Calculated properties

Formula, Symmetry, System, Method, Remark, Principal ¹⁷O hyperfine value (smallest in size) [MHz], Principal ¹⁷O hyperfine value (middle in size) [MHz], Principal ¹⁷O hyperfine value (largest in size) [MHz], Core-polarization part of the isotropic ¹⁷O hyperfine coupling [MHz]
m-hafnium(IV) oxide, -, "Mg_Hf–W_Hf center, charge +1, spin 1/2, about C1 symmetry, nucleus: O with 3 Hf at 2.04 to 2.18 Å, 2.75 Å from the atom with the most spin", HSE06 hybrid DFT, this charge is never the stable one, -1.39, -1.75, -22.3, 5.69
α-aluminum(III) oxide, #167, "F_O–Hf_Al center, charge +1, spin 1/2, about C1 symmetry, nucleus: O with 4 Al at 1.83 to 2.01 Å, 3.48 Å from the atom with the most spin", HSE06 hybrid DFT, -, -15.7, -15.7, -20.8, 0.86